First-principles data

Within HSE06 on r²SCAN geometries, the recoil ejection of F from the surface of Si(111) with an on-top H monolayer (one per top Si) plus an additional 3.5 HF per nm² (1.15 nm² slab at 0 K, F launched along the outward normal from 0.28 Å below the top atom, 1 bond to substrate Si) (remark: the same calculation in r2SCAN missed its lab check on differences between elements' cohesive energies) is found to have a frozen-atom removal energy (to take neutral F far away with every atom frozen) of 6.62 eV.
Within RPBE on r²SCAN geometries, the recoil ejection of HfF4 from the surface of fluorinated monoclinic HfO2(001), with 7.6 bridging F per nm², then modified (O replaced by 2 F: 0.9 per nm²) (kick along the outward normal to the group HfF4 as a whole with ligands that it shared with its neighbours, which has 3 Hf-O and 3 F-Hf bonds to the surface and whose Hf lies 1.70 Å below the highest atom, 1.06 nm² cell at 0 K) (remark: not checked against measurements) is found to have a frozen-atom removal energy (to take neutral HfF4 far away with every atom frozen) of 8.46 eV.